We ran DFT-r2SCAN on the Sn_Ga defect in tetragonal Ga₂Se₂Te [I4₁md] (1 in 16) and found that its lattice constant a is 7.378 Å, its lattice constant c is 10.87 Å, its mean distance from the doped site to its 4 nearest neighbours is 2.789 Å and its change in volume per atom is 1.328 %.

We ran DFT-r2SCAN on the Zr_La defect in tetragonal LaIrAl₆ [P4/mmm] (1 in 4) and found that its substitution energy is 1.7 eV.

When Pb6S2Te3Se [Cm] is calculated with HISS (remark: doubtful), the mean electron effective mass is 0.18 m_e.

When La substituting for Sr in SrYIr4 [F-43m] (1 in 4) is calculated with r²SCAN+D3(BJ)-ATM, the density of states within about 0.4 eV of the Fermi level is 0.719 states/eV per atom.

We ran DFT-HSE06 on the (001) surface plane of monoclinic Ti₂Nb₃N₅ [C2/m] (19.4 Å film) (remark: doubtful: it includes the strain energy of another functional's geometry) and found that its surface energy is 1.8 J/m2.

When the (001) surface plane of cubic Nb₄InTe₄Se₄ [F4̄3m] (11.0 Å film) is calculated with DFT-HSE06, the work function is 5.1 eV.

We ran DFT-PBEsol on tetragonal ZrNi₅As [P4/mmm] and found that its density of states within about 0.4 eV of the Fermi level is 0.430 states/eV per atom.

We ran DFT-PBEsol on Zn substituting for Al (site 4 of 4) in IrCu2Al9 [P4/mmm] (1 in 36) and found that its density of states within about 0.4 eV of the Fermi level is 0.334 states/eV per atom.